First-principles data

We ran r2SCAN on HfSrK2H8 (I-4) and found that its formation energy is -0.4 eV per atom.